HISS predicts that tetragonal AlKTe2 (No. 140) has a calculated band gap by HISS of 2.76 eV and a calculated excess of the least direct gap over the band gap by HISS of 0.10 eV. HISS gives cubic CdO4Sr3 (No. 221) a calculated band gap by HISS of 2.59 eV and a calculated excess of the least direct gap over the band gap by HISS of 0.43 eV.